DFT results

compound, case, method, remark, result
In2O3 with an amorphous structure, "O atom (bonded to 3 In at 2.06 to 2.22 Å), undefected host, quenched structure no. 7", DFT (r2SCAN), such values missed their lab check; a learned potential made the glass, ¹⁷O C_Q -1.47 MHz; η (EFG) 0.85
reaction Ni(tmeda)Cl2* → Ni(CH3N(CH2)CH2CH2N(CH3)CH3)Cl2* + H* on Al-terminated NiAl(100), tmeda: tetramethylethylenediamine, optB88-vdW//rev-vdW-DF2, this method puts whole depositions too far uphill, reaction energy with each species adsorbed separately -0.90 eV
Hf interstitial in a-HfO2, "charge state q = +4, arithmetic mean over cells", DFT (r2SCAN), a learned potential made the glass, Bader charge of hafnium (Hf) at the saddle point of the diffusion hop 2.62 e; M_tot at the migration TS 0.0 μB; shortest interatomic distance to Hf at the migration transition state 1.98 Å; transition-state strain energy of the glass matrix for migration 9.68 eV
amorphous-phase GeS2, "reaction Ge-S + HCl → Ge-Cl + H-S of one molecule with one Ge-S bond, product state for one 2.15 Å Ge–S bond chosen for a low-energy transition state, attacked Ge bonded to 3 S, leaving S bonded to 2 Ge with a bond angle of 105°", r2SCAN+rVV10, a learned potential made the glass; other bonds change too; the molecule splits at another bond first, Bader atomic charge Q of the attacked germanium centre 1.52 e; net Bader charge on the departing S -0.35 e; Bader charge on the Cl atom of the molecule -0.50 e; QTAIM charge of the transferred H atom 0.03 e